DFT results

Lu₆(BO₃)₄(CO₃)₂(C₂O₄) (P2₁/c, no. 14), gap: HSE06, wavelength: 420, thickness: 500 | r²SCAN with independent particles and HSE06's gap, at 420 nm | real part of the refractive index at 420 nm (provided the direct gap exceeds the photon energy) 1.74 | birefringence at 420 nm (if below the direct band gap) 0.037